First-principles data

crystal; symmetry; system; functional; remark; surface energy [J/m2]; experiment
(11-20) CrNbC2 surface; P-6m2; 5.8 Å film; MACE-MPA-0 (machine-learned potential); -; 2.14; -
AgInTe2; R-3m; (11-20) surface, 6.3 Å film; DFT-r2SCAN; doubtful: it includes the strain energy of another functional's geometry; 0.46; -
(110) Sc2InN3 surface; I4/mmm; 6.7 Å film; DFT-PBE; -; 1.03; -
(110) L10 iron palladium surface; -; 5.7 Å film; AM05; doubtful: it includes the strain energy of another functional's geometry; 2.20; -
CuGaO2; Pna21; (100) surface, 10.7 Å film; DFT-r2SCAN; -; 0.92; -
(11-20) InGaTe2 surface; R-3m; 6.3 Å film; MS2; doubtful: it includes the strain energy of another functional's geometry; 0.40; -
(111) L12 Fe3Pt surface; -; 6.5 Å film; MEAM (force field); -; 2.32; -
(11-20) HfZrNbN3 surface; P3m1; 8.0 Å film; DFT-PBE; -; 2.44; -
(010) TaW surface; Cmmm; 9.2 Å film; DFT-PBE; -; 2.70; -
(11-20) AgAl3 surface; P-6m2; 4.3 Å film; DFT-r2SCAN; -; 0.98; -
(100) Ti2CoNiSi2 surface; Pmn2_1; 3.7 Å film; PET-OMat-S (machine-learned potential); -; 2.23; -
rock-salt CaO; Fm-3m; (001) surface, 7.2 Å film; DFT-r2SCAN; doubtful: it includes the strain energy of another functional's geometry; 0.78; CaO (Fm-3m): mean surface energy = 1.31 J/m² (296 K, total surface energy, heat of solution)
(11-20) BaPtSb surface; P-6m2; 4.5 Å film; DFT-PBEsol; -; 0.67; -
lanthanum lutetium oxide (LaLuO3); P2_1/m; (001) surface plane, 13.3 Å film; MACE-MPA-0 (machine-learned potential); -; 1.74; -
(11-20) ScTaC2 surface; R-3m; 4.8 Å film; PET-OMAD-S (machine-learned potential); -; 3.60; -
(010) SnGeSb2Se2Te3 surface; Cm; 11.8 Å film; MACE-MPA-0 (machine-learned potential); -; 0.06; -
(110) Zr2CN surface; P4/mmm; 4.7 Å film; WC; doubtful: it includes the strain energy of another functional's geometry; 1.80; -
(11-20) GaAlAsSb surface; P3m1; 6.3 Å film; PBE+D3; doubtful: it includes the strain energy of another functional's geometry; 0.65; -
(0001) D019 Ni3Sn surface; -; 10.5 Å film; PET-OMat-S (machine-learned potential); -; 1.40; -
(10-10) wurtzite magnesium telluride surface; -; 12.0 Å film; DFT (LDA); doubtful: it includes the strain energy of another functional's geometry; 0.38; -
dicalcium nitride (Ca2N); R-3m; (11-20) surface plane, 7.1 Å film; PET-OMAD-S (machine-learned potential); -; 0.65; -
(11-20) PtCoOSe surface; R3m; 9.2 Å film; PET-MAD-S 1.6 (machine-learned potential); -; 0.94; -
HfNiSi; F-43m; (110) surface, 4.0 Å film; PET-OMat-S (machine-learned potential); -; 2.07; -
(100) MnFeCo surface; Fmm2; 5.5 Å film; DFT-PBE; -; 2.57; -
(11-20) In4GaP3As2 surface; R3m; 6.2 Å film; PBE+D3; doubtful: it includes the strain energy of another functional's geometry; 0.70; -
(100) TiCoSi surface; Pnma; 9.2 Å film; DFT-PBE; -; 2.65; -
(100) Pb6S5Se surface; C2/m; 18.9 Å film; PET-OMat-S (machine-learned potential); -; 0.38; -
(110) RuIr surface; P4/mmm; 9.5 Å film; DFT-PBE; doubtful: it includes the strain energy of another functional's geometry; 3.08; -
Ga2AlN3; Imm2; (010) surface, 4.7 Å film; DFT-PBE; doubtful: it includes the strain energy of another functional's geometry; 1.86; -
(010) PtNiSi2 surface; Pmc2_1; 5.9 Å film; r2SCAN+SOC; doubtful: it includes the strain energy of another functional's geometry; 2.17; -
(11-20) InGaSb2 surface; P3m1; 8.9 Å film; DFT-PBE; doubtful: it includes the strain energy of another functional's geometry; 0.33; -
(010) RuIr5 surface; C2/m; 8.1 Å film; DFT (LDA); -; 3.57; -